DFT results

Compound	Space group	Functional	Magnetization M [μB per atom]
Sr4BiS2	Cmcm, no. 63	r²SCAN+rVV10	0.0
K2HgUI6	R3	r²SCAN+U	0.2
MnCoRhSi	F-43m, no. 216	r2SCAN	1.2
PuZrF7	P21	r2SCAN	0.6
MgNiPdO4	Imma, no. 74	r²SCAN+U	0.0
SrY5Mg6	Immm, no. 71	r2SCAN	0.0
Rb2LiPuI5	Cmc21, no. 36	r²SCAN+U	0.7
barium manganese fluoride (BaMnF4)	I41/amd, no. 141	r²SCAN+U	0.0
Ti8In2Sb	C2/m, no. 12	r2SCAN	0.0
Ag2MnSnCl6	R-3	r²SCAN+U+rVV10	0.0
Mn2Pd2PtAu2	C2/m, no. 12	r2SCAN	0.0
Ag2ZnCoF6	P21/c, no. 14	r²SCAN+U	0.0
NaMgVCl6	P-31c, no. 163	r²SCAN+U	0.2
V2Fe3Ge	P63/mmc, no. 194	r2SCAN	0.0
Cs3CrSe2S2	Fmm2, no. 42	r²SCAN+rVV10	0.1
Na2Ni2MnO6	C2/m, no. 12	r²SCAN+U	0.0